[DFT (r2SCAN)] tetragonal DyOs2Si2(1 0 1) surface (No. 139), outermost layer Os, subsurface Si: work function = 4.85 eV
[r2SCAN with HSE06 band edges] clinopyroxene MgGeO3 (No. 15), V_{Mg} center, site 4e, (x, y, z) = (0, 0.73, 0.25), μ limit with the lowest defect E_form (remark: further charges may be stable): formation energy at the VBM for charge state +2 = 5.20 eV, formation energy at the VBM for charge state +1 = 5.65 eV, formation energy at the VBM for charge state 0 = 5.03 eV, formation energy at the VBM for charge state -1 = 5.69 eV, formation energy at the VBM for charge state -2 = 7.89 eV
[hybrid DFT (HSE06)] cubic K2AgSb3O9 (No. 201), H_{i} center: E(+/0) - E_VBM = 2.86 eV, E_CBM - E(+/0) = 0.05 eV
[r2SCAN+rVV10] rhombohedral Cr3TiTe8 (No. 166): d_NN(Cr–Te) = 2.70 Å, d_NN(Ti–Te) = 2.75 Å
[DFT (r2SCAN)] tetragonal GeMoO4 (No. 109): calculated E_g = 0.00 eV
[r2SCAN with HSE06 band edges] orthorhombic ZrP2O7 (No. 58), Ta_{Zr} center (remark: further charges may be stable; The perfect crystal gains by a distortion that a defect or a carrier set off in another calculation, so it is probably unstable at 0 K, and these numbers are for the undistorted form): E(+/0) - E_VBM = 4.75 eV, E_CBM - E(+/0) = 1.32 eV
[hybrid DFT (HSE06)] zinc-blende ZnS (F-43m), P on S's site: ZPL (e⁻ capture at q = 0) = 2.47 eV, Franck-Condon shift d_FC for capture of an electron by a center of charge 0 = 0.47 eV, mean phonon energy of the q → q − 1 electron-capture transition with q = 0 = 32 meV, S (Huang–Rhys, lower bound) for e⁻ capture at q = 0 = 14.7, classical CC-diagram barrier to nonradiative electron trapping by a defect of charge 0 = 2.16 eV, vertical emission energy for radiative electron capture by the 0 state = 2.01 eV
[r2SCAN+U] NaFeF3 (Cmcm), (011) surface, ending in F over F and F: sphere-integrated magnetisation of the outermost iron atoms = 3.38 μB